Relaxed structures from a DFT study of these cases:
- bis(ethylcyclopentadienyl)ruthenium adsorbed on a full inhibitor layer of thiophene (bound by thiophene → C4H3S* + ½ H2; 4.7 per nm²) on bare Cu(111)
- the reaction Ru(EtCp)2 → C14H17Ru* + H* (by C-H scission; Ru(EtCp)2 = bis(ethylcyclopentadienyl)ruthenium) at a full inhibitor layer of thiophene (bound by thiophene → C4H3S* + ½ H2; 4.7 per nm²) on bare Cu(111)
- bis(ethylcyclopentadienyl)ruthenium adsorbed on a full inhibitor layer of thiophene (bound by thiophene → C4H3S* + ½ H2; 4.7 per nm²), less one molecule per cell, on bare Cu(111)
- the reaction Ru(EtCp)2 → C14H17Ru* + H* (by C-H scission; Ru(EtCp)2 = bis(ethylcyclopentadienyl)ruthenium) at a full inhibitor layer of thiophene (bound by thiophene → C4H3S* + ½ H2; 4.7 per nm²), less one molecule per cell, on bare Cu(111)

They can include metastable forms and reference structures, such as a clean host or a free molecule. Learned potentials proposed many of the starting structures, and made any amorphous part.

A slab (C42Cu108H39RuS7), relaxed in r2SCAN+rVV10 with the first 54 atoms held:
197
Lattice="13.0813 0 0 -6.5407 11.3288 0 0 0 30" pbc="T T F"
Cu 2.907 0 6
Cu 7.267 0 6
Cu 11.628 0 6
Cu 0.727 1.259 6
Cu 5.087 1.259 6
Cu 9.448 1.259 6
Cu -1.454 2.518 6
Cu 2.907 2.518 6
Cu 7.267 2.518 6
Cu 0.727 3.776 6
Cu 5.087 3.776 6
Cu 9.448 3.776 6
Cu -1.454 5.035 6
Cu 2.907 5.035 6
Cu 7.267 5.035 6
Cu -3.634 6.294 6
Cu 0.727 6.294 6
Cu 5.087 6.294 6
Cu -1.454 7.553 6
Cu 2.907 7.553 6
Cu 7.267 7.553 6
Cu -3.634 8.811 6
Cu 0.727 8.811 6
Cu 5.087 8.811 6
Cu -5.814 10.07 6
Cu -1.453 10.07 6
Cu 2.907 10.07 6
Cu 1.454 0 8.056
Cu 5.814 0 8.056
Cu 10.174 0 8.056
Cu -0.727 1.259 8.056
Cu 3.634 1.259 8.056
Cu 7.994 1.259 8.056
Cu 1.454 2.518 8.056
Cu 5.814 2.518 8.056
Cu 10.174 2.518 8.056
Cu -0.727 3.776 8.056
Cu 3.634 3.776 8.056
Cu 7.994 3.776 8.056
Cu -2.907 5.035 8.056
Cu 1.454 5.035 8.056
Cu 5.814 5.035 8.056
Cu -0.727 6.294 8.056
Cu 3.634 6.294 8.056
Cu 7.994 6.294 8.056
Cu -2.907 7.553 8.056
Cu 1.454 7.553 8.056
Cu 5.814 7.553 8.056
Cu -5.087 8.811 8.056
Cu -0.727 8.811 8.056
Cu 3.634 8.811 8.056
Cu -2.907 10.07 8.056
Cu 1.454 10.07 8.056
Cu 5.814 10.07 8.056
Cu -2.194 11.323 10.046
Cu 6.544 1.244 10.116
Cu 10.929 1.25 10.136
Cu 2.184 1.269 10.146
Cu -0.004 2.504 10.08
Cu 4.332 2.503 10.13
Cu 8.693 2.505 10.089
Cu 2.188 3.742 10.123
Cu 6.517 3.762 10.089
Cu 10.896 3.764 10.065
Cu -0.004 5.037 10.114
Cu 4.354 5.007 10.137
Cu 8.699 5.029 10.074
Cu -2.17 6.274 10.128
Cu 2.183 6.275 10.094
Cu 6.509 6.275 10.082
Cu -0.032 7.541 10.122
Cu 4.323 7.558 10.149
Cu 8.712 7.561 10.077
Cu -2.189 8.805 10.08
Cu 2.195 8.802 10.11
Cu 6.492 8.804 10.09
Cu -4.357 10.052 10.135
Cu 0.008 10.06 10.094
Cu 2.191 11.309 10.066
Cu 6.546 11.311 10.084
Cu 4.356 10.063 10.222
Cu 7.247 7.522 12.045
Cu 5.084 1.214 12.101
Cu 0.722 1.284 12.121
Cu 9.456 1.292 12.052
Cu 0.757 3.757 12.078
Cu 9.4 3.783 12.056
Cu 2.919 4.968 12.131
Cu 7.271 5.061 12.12
Cu 0.713 6.26 12.148
Cu 5.055 6.283 12.128
Cu 9.401 6.261 12.067
Cu 0.701 8.8 12.102
Cu 7.248 9.973 12.092
Cu -1.423 10.08 12.083
Cu -3.594 11.322 12.127
Cu 7.321 0.008 12.16
Cu 11.706 0.012 12.234
Cu 7.25 2.537 12.18
Cu -1.449 2.581 12.178
Cu 5.069 3.689 12.2
Cu -1.483 5.027 12.196
Cu 2.816 7.55 12.227
Cu -1.495 7.591 12.226
Cu -3.625 8.75 12.202
Cu 2.876 10.086 12.242
Cu 5.051 8.76 12.307
Cu 2.887 2.538 12.563
H -2.089 11.304 13.031
C 0.151 0.4 13.775
C 6.205 3.355 13.814
C -1.49 3.755 13.832
C 1.628 6.824 13.829
C 1.847 10.98 13.836
C -2.623 8.202 13.91
H 10.119 0.92 14.115
C 5.273 8.465 14.211
S -5.091 10.66 14.279
S 6.487 4.959 14.444
H 3.518 1.294 14.506
H 0.518 4.257 14.538
H 7.259 7.624 14.525
C 9.292 0.403 14.583
C 2.885 2.18 14.582
S 2.92 5.928 14.584
H -0.194 7.7 14.637
H 6.42 1.382 14.716
H 1.856 1.86 14.732
S 10.088 3.513 14.677
S -3.079 6.721 14.695
H -2.073 10.146 14.708
C 6.547 2.451 14.817
C -0.521 4.064 14.789
C 0.735 7.184 14.836
C 12.519 0.718 14.922
H 11.716 1.437 14.934
C -2.381 9.134 14.922
C 6.31 7.923 14.961
S 0.739 10.279 14.975
S 4.016 8.896 15.312
H 4.088 3.767 15.456
C 3.333 3.028 15.758
C 7.103 4.41 15.949
C -5.57 10.61 15.923
C 9.106 0.399 15.976
C 7.055 3.043 15.997
C 12.957 0.08 16.101
H 2.483 3.601 16.133
C -0.99 4.106 16.115
C 1.111 6.792 16.137
C 10.75 3.825 16.222
C 2.289 6.093 16.165
C -2.557 8.658 16.238
H 3.971 0.144 16.281
C -2.95 7.342 16.281
C 1.492 10.961 16.346
C 6.064 7.829 16.351
H -5.015 10.03 16.642
H 9.749 0.925 16.671
H 7.388 5.105 16.724
C 4.832 8.323 16.696
C 3.978 2.278 16.906
H 7.332 2.468 16.869
C 4.315 0.894 16.974
H -0.355 4.343 16.956
H 2.833 5.719 17.018
H 0.528 7.02 17.021
H 12.461 0.215 17.054
H 10.142 3.777 17.115
H -3.126 6.719 17.145
H 6.786 7.455 17.068
H -2.402 9.264 17.125
H 1.114 10.784 17.341
H 4.396 8.41 17.68
C 4.614 2.911 18.023
C 5.202 0.682 18.076
H 4.575 3.969 18.242
H -0.015 2.55 18.257
H -0.906 11.068 18.376
H 1.717 4.328 18.554
H -5.79 11.313 18.565
C 5.394 1.941 18.728
Ru 3.335 1.367 18.896
H 0.112 4.971 18.957
C 0.879 4.251 19.249
C 1.383 0.441 19.307
C 0.335 2.827 19.256
H 6.014 2.125 19.593
C 1.332 1.811 19.711
H -0.542 2.778 19.916
H -3.872 10.063 19.974
C -4.144 11.105 20.056
H 1.236 4.543 20.238
C 2.335 1.988 20.718
C 2.99 0.735 20.931
H 2.558 2.907 21.239
H 3.793 0.549 21.629

A slab (C42Cu108H39RuS7), relaxed in r2SCAN+rVV10 with the first 54 atoms held:
197
Lattice="13.0813 0 0 -6.5407 11.3288 0 0 0 30" pbc="T T F"
Cu 2.907 0 6
Cu 7.267 0 6
Cu 11.628 0 6
Cu 0.727 1.259 6
Cu 5.087 1.259 6
Cu 9.448 1.259 6
Cu -1.454 2.518 6
Cu 2.907 2.518 6
Cu 7.267 2.518 6
Cu 0.727 3.776 6
Cu 5.087 3.776 6
Cu 9.448 3.776 6
Cu -1.454 5.035 6
Cu 2.907 5.035 6
Cu 7.267 5.035 6
Cu -3.634 6.294 6
Cu 0.727 6.294 6
Cu 5.087 6.294 6
Cu -1.454 7.553 6
Cu 2.907 7.553 6
Cu 7.267 7.553 6
Cu -3.634 8.811 6
Cu 0.727 8.811 6
Cu 5.087 8.811 6
Cu -5.814 10.07 6
Cu -1.453 10.07 6
Cu 2.907 10.07 6
Cu 1.454 0 8.056
Cu 5.814 0 8.056
Cu 10.174 0 8.056
Cu -0.727 1.259 8.056
Cu 3.634 1.259 8.056
Cu 7.994 1.259 8.056
Cu 1.454 2.518 8.056
Cu 5.814 2.518 8.056
Cu 10.174 2.518 8.056
Cu -0.727 3.776 8.056
Cu 3.634 3.776 8.056
Cu 7.994 3.776 8.056
Cu -2.907 5.035 8.056
Cu 1.454 5.035 8.056
Cu 5.814 5.035 8.056
Cu -0.727 6.294 8.056
Cu 3.634 6.294 8.056
Cu 7.994 6.294 8.056
Cu -2.907 7.553 8.056
Cu 1.454 7.553 8.056
Cu 5.814 7.553 8.056
Cu -5.087 8.811 8.056
Cu -0.727 8.811 8.056
Cu 3.634 8.811 8.056
Cu -2.907 10.07 8.056
Cu 1.454 10.07 8.056
Cu 5.814 10.07 8.056
Cu -2.198 11.319 10.044
Cu 6.548 1.241 10.111
Cu 10.931 1.246 10.139
Cu 2.173 1.266 10.146
Cu -0.007 2.502 10.088
Cu 4.338 2.503 10.12
Cu 8.703 2.501 10.083
Cu 2.181 3.75 10.105
Cu 6.519 3.763 10.074
Cu 10.903 3.763 10.064
Cu -0.008 5.039 10.118
Cu 4.355 5.011 10.138
Cu 8.705 5.027 10.069
Cu -2.172 6.276 10.129
Cu 2.181 6.279 10.098
Cu 6.509 6.28 10.082
Cu -0.03 7.538 10.129
Cu 8.71 7.563 10.078
Cu -2.191 8.802 10.082
Cu 2.199 8.796 10.119
Cu 6.491 8.81 10.104
Cu -4.362 10.049 10.139
Cu 0.005 10.06 10.088
Cu 2.191 11.304 10.069
Cu 6.545 11.31 10.099
Cu 4.323 7.56 10.162
Cu 4.356 10.064 10.232
Cu 5.088 1.206 12.088
Cu 0.705 1.297 12.149
Cu 9.458 1.278 12.055
Cu 7.266 2.54 12.148
Cu 0.747 3.764 12.074
Cu 9.413 3.782 12.051
Cu 2.919 4.974 12.127
Cu 7.278 5.056 12.101
Cu 5.062 6.279 12.141
Cu 9.399 6.264 12.066
Cu 7.246 7.523 12.051
Cu 0.698 8.805 12.085
Cu 7.26 9.983 12.121
Cu -1.431 10.073 12.084
Cu -3.601 11.319 12.129
Cu 7.319 0.011 12.157
Cu -1.465 2.578 12.19
Cu 5.106 3.702 12.195
Cu -1.491 5.028 12.203
Cu 0.718 6.248 12.166
Cu -1.494 7.589 12.233
Cu -3.625 8.748 12.205
Cu 11.696 0.013 12.253
Cu 2.81 7.527 12.267
Cu 5.043 8.765 12.323
Cu 2.865 10.076 12.252
Cu 2.877 2.522 12.37
H -2.102 11.288 13.026
C 0.138 0.489 13.831
C 6.368 3.353 13.794
C -1.64 3.734 13.839
C 1.819 10.918 13.848
C 1.7 6.756 13.862
C -2.672 8.233 13.928
H 10.071 0.848 14.234
C 5.228 8.453 14.225
C 3.365 2.527 14.332
S -5.121 10.72 14.316
H 4.002 1.636 14.37
H 4.032 3.377 14.47
H 0.35 4.281 14.537
S 6.508 4.943 14.49
H 7.229 7.636 14.516
H -0.17 7.669 14.514
C 9.218 0.335 14.651
H 6.514 1.364 14.671
S 9.938 3.476 14.682
S 2.904 5.835 14.73
S -3.093 6.722 14.676
C 6.589 2.432 14.816
C -0.681 4.069 14.796
C 0.722 7.123 14.788
H -2.177 10.177 14.783
S 0.633 10.224 14.911
C 12.447 0.717 14.962
H 11.649 1.441 14.985
C 6.276 7.91 14.962
C -2.446 9.145 14.963
S 3.967 8.839 15.342
H 1.639 1.725 15.416
C 2.415 2.477 15.525
H 1.914 3.434 15.668
C -5.695 10.53 15.924
C 8.939 0.333 16.029
C 6.9 3.003 16.068
C -1.151 4.104 16.123
C 6.91 4.374 16.056
C 0.963 6.711 16.113
C 6.285 11.317 16.112
C 10.594 3.805 16.227
C 2.121 5.991 16.242
C -2.961 7.3 16.277
C 6.035 7.777 16.349
C -2.595 8.624 16.266
C 1.293 10.906 16.328
H -5.188 9.889 16.626
C 3.25 2.169 16.736
C 4.796 8.244 16.708
H 9.532 0.862 16.765
H -3.302 11.269 16.774
H 7.05 5.056 16.88
H 0.299 6.942 16.938
H 7.067 2.413 16.96
H -0.523 4.342 16.969
H 12.298 0.049 17.055
H 9.982 3.749 17.116
H 2.55 5.586 17.145
H -3.115 6.649 17.124
H 6.766 7.4 17.055
C 3.607 0.859 17.199
H -2.426 9.202 17.168
H 0.835 10.74 17.293
H 3.953 4.175 17.45
C 3.953 3.102 17.567
H 4.359 8.296 17.695
H -0.184 2.336 18.13
C 4.501 0.984 18.308
C 4.71 2.38 18.541
H 0.723 4.865 18.565
Ru 2.606 1.928 18.808
H 4.928 0.173 18.88
C 0.457 2.157 18.983
H -6.018 11.246 19.104
H 5.338 2.812 19.307
C 0.833 0.876 19.493
C 0.921 4.648 19.619
H 3.025 5.146 19.592
C 1.099 3.169 19.773
H 1.959 6.534 19.879
C 2.111 5.475 20.091
H 0.023 4.958 20.169
C 1.708 1.085 20.604
C 1.869 2.495 20.778
H 2.169 0.315 21.203
H 2.265 5.371 21.167
H 2.478 2.97 21.532

A slab (C28Cu108H21S7), relaxed in r2SCAN+rVV10 with the first 54 atoms held:
164
Lattice="13.0813 0 0 -6.5407 11.3288 0 0 0 25" pbc="T T F"
Cu 2.907 0 6
Cu 7.267 0 6
Cu 11.628 0 6
Cu 0.727 1.259 6
Cu 5.087 1.259 6
Cu 9.448 1.259 6
Cu -1.454 2.518 6
Cu 2.907 2.518 6
Cu 7.267 2.518 6
Cu 0.727 3.776 6
Cu 5.087 3.776 6
Cu 9.448 3.776 6
Cu -1.454 5.035 6
Cu 2.907 5.035 6
Cu 7.267 5.035 6
Cu -3.634 6.294 6
Cu 0.727 6.294 6
Cu 5.087 6.294 6
Cu -1.454 7.553 6
Cu 2.907 7.553 6
Cu 7.267 7.553 6
Cu -3.634 8.811 6
Cu 0.727 8.811 6
Cu 5.087 8.811 6
Cu -5.814 10.07 6
Cu -1.453 10.07 6
Cu 2.907 10.07 6
Cu 1.454 0 8.056
Cu 5.814 0 8.056
Cu 10.174 0 8.056
Cu -0.727 1.259 8.056
Cu 3.634 1.259 8.056
Cu 7.994 1.259 8.056
Cu 1.454 2.518 8.056
Cu 5.814 2.518 8.056
Cu 10.174 2.518 8.056
Cu -0.727 3.776 8.056
Cu 3.634 3.776 8.056
Cu 7.994 3.776 8.056
Cu -2.907 5.035 8.056
Cu 1.454 5.035 8.056
Cu 5.814 5.035 8.056
Cu -0.727 6.294 8.056
Cu 3.634 6.294 8.056
Cu 7.994 6.294 8.056
Cu -2.907 7.553 8.056
Cu 1.454 7.553 8.056
Cu 5.814 7.553 8.056
Cu -5.087 8.811 8.056
Cu -0.727 8.811 8.056
Cu 3.634 8.811 8.056
Cu -2.907 10.07 8.056
Cu 1.454 10.07 8.056
Cu 5.814 10.07 8.056
Cu 2.152 1.242 10.077
Cu 6.56 1.238 10.11
Cu 10.922 1.254 10.138
Cu -0.016 2.499 10.08
Cu 4.365 2.522 10.077
Cu 8.676 2.502 10.107
Cu 2.172 3.784 10.086
Cu 6.525 3.759 10.088
Cu 10.896 3.765 10.085
Cu -0.013 5.042 10.101
Cu 8.71 5.029 10.069
Cu -2.168 6.269 10.148
Cu 2.182 6.292 10.089
Cu 6.509 6.293 10.082
Cu -0.024 7.533 10.133
Cu 4.335 7.554 10.141
Cu 8.719 7.553 10.086
Cu -2.189 8.791 10.068
Cu 2.207 8.798 10.14
Cu 6.509 8.817 10.114
Cu -4.373 10.031 10.136
Cu 0.01 10.061 10.079
Cu -2.193 11.315 10.065
Cu 2.186 11.305 10.073
Cu 6.534 11.302 10.09
Cu 4.359 5.024 10.17
Cu 4.349 10.059 10.212
Cu 2.936 0.005 12.079
Cu 5.064 1.216 12.054
Cu 0.713 1.285 12.127
Cu 9.449 1.282 12.059
Cu 2.901 2.496 12.059
Cu 0.732 3.752 12.055
Cu 9.375 3.771 12.069
Cu 7.255 5.058 12.075
Cu 9.41 6.239 12.088
Cu 7.286 7.538 12.067
Cu 0.699 8.795 12.074
Cu -1.44 10.078 12.051
Cu 7.277 0.006 12.172
Cu 11.677 0.012 12.207
Cu 7.206 2.517 12.248
Cu -1.477 2.57 12.205
Cu 5.088 3.753 12.228
Cu -1.459 5.013 12.239
Cu 2.873 4.985 12.165
Cu 0.724 6.26 12.161
Cu 5.105 6.308 12.173
Cu -1.471 7.577 12.239
Cu -3.603 8.772 12.202
Cu 7.268 10.028 12.175
Cu 2.851 7.519 12.258
Cu 5.069 8.783 12.263
Cu 2.876 10.117 12.274
C 0.184 0.391 13.787
C 2.199 6.379 13.819
C 6.099 2.976 13.892
C -1.238 3.791 13.872
C -2.533 8.339 13.89
C 1.828 10.929 13.851
C 5.34 8.266 14.111
H 7.289 7.296 14.331
H 4.683 1.395 14.423
H 9.39 1.444 14.412
S -4.961 10.878 14.431
H 0.866 3.706 14.469
H 0.291 7.155 14.548
H -1.951 10.345 14.514
S 3.447 5.436 14.626
C 8.809 0.589 14.736
H 11.386 0.983 14.709
C 12.335 0.476 14.815
C 5.3 2.224 14.763
C -0.178 3.678 14.774
S 10.378 3.669 14.806
C 1.193 6.595 14.766
S -2.949 6.92 14.807
C 6.375 7.648 14.806
C -2.241 9.345 14.815
S 0.887 9.813 14.783
S 6.876 4.202 14.854
S 4.122 8.687 15.271
C 1.436 6.053 16.044
C -5.649 10.638 15.985
C 6.185 11.198 16.03
C 8.417 0.425 16.074
C 5.321 2.638 16.108
C -0.546 3.499 16.121
C 2.623 5.374 16.121
C 6.169 7.507 16.198
C -2.35 8.971 16.17
C -1.908 3.474 16.302
C 6.142 3.721 16.316
C -2.734 7.66 16.33
C 1.105 10.628 16.26
C 4.968 8.028 16.601
H -5.112 10.106 16.756
H 8.677 1.114 16.868
H 4.753 2.155 16.895
H 0.168 3.382 16.925
H 0.748 6.162 16.873
H 6.89 7.052 16.868
H 5.553 11.172 16.909
H 3.067 4.875 16.97
H -2.148 9.643 16.996
H 10.625 3.348 17.224
H 6.338 4.241 17.242
H -2.873 7.111 17.25
H 0.667 10.261 17.176
H 4.557 8.07 17.599

A slab (C42Cu108H39RuS7), relaxed in r2SCAN+rVV10 with the first 54 atoms held:
197
Lattice="13.0813 0 0 -6.5407 11.3288 0 0 0 30" pbc="T T F"
Cu 2.907 0 6
Cu 7.267 0 6
Cu 11.628 0 6
Cu 0.727 1.259 6
Cu 5.087 1.259 6
Cu 9.448 1.259 6
Cu -1.454 2.518 6
Cu 2.907 2.518 6
Cu 7.267 2.518 6
Cu 0.727 3.776 6
Cu 5.087 3.776 6
Cu 9.448 3.776 6
Cu -1.454 5.035 6
Cu 2.907 5.035 6
Cu 7.267 5.035 6
Cu -3.634 6.294 6
Cu 0.727 6.294 6
Cu 5.087 6.294 6
Cu -1.454 7.553 6
Cu 2.907 7.553 6
Cu 7.267 7.553 6
Cu -3.634 8.811 6
Cu 0.727 8.811 6
Cu 5.087 8.811 6
Cu -5.814 10.07 6
Cu -1.453 10.07 6
Cu 2.907 10.07 6
Cu 1.454 0 8.056
Cu 5.814 0 8.056
Cu 10.174 0 8.056
Cu -0.727 1.259 8.056
Cu 3.634 1.259 8.056
Cu 7.994 1.259 8.056
Cu 1.454 2.518 8.056
Cu 5.814 2.518 8.056
Cu 10.174 2.518 8.056
Cu -0.727 3.776 8.056
Cu 3.634 3.776 8.056
Cu 7.994 3.776 8.056
Cu -2.907 5.035 8.056
Cu 1.454 5.035 8.056
Cu 5.814 5.035 8.056
Cu -0.727 6.294 8.056
Cu 3.634 6.294 8.056
Cu 7.994 6.294 8.056
Cu -2.907 7.553 8.056
Cu 1.454 7.553 8.056
Cu 5.814 7.553 8.056
Cu -5.087 8.811 8.056
Cu -0.727 8.811 8.056
Cu 3.634 8.811 8.056
Cu -2.907 10.07 8.056
Cu 1.454 10.07 8.056
Cu 5.814 10.07 8.056
Cu 2.178 1.218 10.129
Cu 6.499 1.234 10.146
Cu -0.019 2.472 10.13
Cu 4.354 2.479 10.097
Cu 8.715 2.48 10.089
Cu -2.17 3.764 10.072
Cu 2.185 3.764 10.077
Cu 6.514 3.756 10.07
Cu -0.007 5.028 10.113
Cu 4.374 5.041 10.148
Cu 8.711 5.017 10.051
Cu -2.177 6.272 10.104
Cu 2.177 6.288 10.067
Cu 6.532 6.31 10.08
Cu 0.005 7.521 10.098
Cu 4.343 7.531 10.124
Cu 8.689 7.562 10.107
Cu -2.176 8.797 10.053
Cu 2.21 8.794 10.125
Cu 6.549 8.821 10.114
Cu -4.356 10.07 10.133
Cu -0.02 10.062 10.104
Cu 4.341 10.083 10.102
Cu -6.537 11.321 10.099
Cu 2.152 11.31 10.096
Cu 10.892 1.277 10.156
Cu -2.214 11.312 10.186
Cu 9.422 3.77 12.05
Cu 7.274 5.022 12.034
Cu 9.418 6.232 12.047
Cu 0.724 8.758 12.05
Cu 11.616 0.031 12.123
Cu 2.892 2.537 12.077
Cu 7.31 2.522 12.081
Cu 0.743 3.731 12.059
Cu 5.064 3.772 12.135
Cu 2.886 5.029 12.104
Cu -1.406 7.484 12.127
Cu -3.558 8.723 12.064
Cu 5.033 8.843 12.067
Cu -1.459 9.985 12.141
Cu 7.215 10.096 12.149
Cu 9.411 1.226 12.168
Cu 0.705 1.264 12.199
Cu -1.468 5.008 12.183
Cu 0.756 6.235 12.186
Cu 5.17 6.297 12.221
Cu 2.904 7.49 12.244
Cu 2.901 10.057 12.216
Cu 0.662 11.318 12.162
Cu 4.976 1.226 12.258
Cu 11.586 2.57 12.299
Cu 7.264 7.585 12.254
H 2.578 0.982 13.834
C 2.234 6.314 13.848
C 2.237 10.944 13.838
C -1.667 3.848 13.914
C 6.191 6.992 13.892
C -2.702 8.826 13.899
C -5.739 11.031 13.962
C 4.968 1.972 14.086
Cu -4.562 9.498 14.057
C 1.559 0.896 14.207
S 6.405 2.943 14.228
H 0.31 4.544 14.503
H 0.773 7.769 14.546
S 0.716 10.363 14.489
H 10.203 1.063 14.607
H 7.787 5.688 14.596
H -2.386 10.88 14.61
S 3.201 5.134 14.725
S -2.429 7.274 14.679
C 9.261 0.555 14.751
S 9.91 3.767 14.805
C -0.72 4.378 14.794
C 1.472 6.987 14.805
S 5.031 7.979 14.75
C 6.966 6.346 14.861
C -2.383 9.824 14.851
S 5.888 11.145 14.967
C 0.992 1.812 15.093
C 4.391 1.982 15.349
H 1.443 2.767 15.331
H 3.472 1.472 15.586
C -0.222 1.38 15.658
C 7.298 0.031 15.879
C 8.431 0.795 15.868
H -0.997 2.079 15.936
C 6.227 3.318 15.893
C -1.185 4.676 16.093
C 1.676 6.588 16.145
C -1.941 9.331 16.102
C 6.612 6.624 16.197
C -1.899 7.967 16.154
H 7.691 9.085 16.215
C 5.084 2.72 16.343
C -2.52 4.396 16.257
C 2.582 5.567 16.263
C 5.563 7.501 16.3
H 2.322 0.165 16.441
H 6.935 3.933 16.42
H 6.494 0.04 16.595
H 8.642 1.528 16.636
H -0.55 5.081 16.87
H 1.172 7.05 16.986
H -1.622 7.344 16.99
H -1.714 9.96 16.954
H 9.953 4.535 17.141
H 7.12 6.203 17.056
C -5.101 9.573 17.139
H 2.938 5.077 17.158
H 5.092 7.884 17.192
C -4.519 10.873 17.267
H 10.583 1.644 17.432
H 4.745 2.803 17.37
Ru 6.329 11.204 17.352
H 3.515 10.337 17.466
C 11.087 0.905 18.036
C 4.276 10.838 18.047
H -0.306 3.131 18.321
H 5.254 0.511 18.391
C -4.85 8.882 18.361
H 3.05 1.7 18.503
H 7.891 7.883 18.595
C -3.948 10.963 18.575
C 12.204 1.177 18.902
C 5.205 10.229 18.95
C 3.248 0.843 19.154
C -0.332 2.526 19.232
H 5.274 9.176 19.179
C -4.147 9.729 19.22
C 4.757 0.671 19.35
C 6.046 11.246 19.485
H 0.701 2.422 19.574
H 5.2 1.556 19.812
H 10.881 3.366 19.954
H -1.571 11.139 19.986
H 2.798 1.082 20.127
H -3.882 9.509 20.247
H -6.221 11.091 20.177
C -1.172 3.235 20.297
H -0.762 4.219 20.528
H -1.203 2.653 21.221
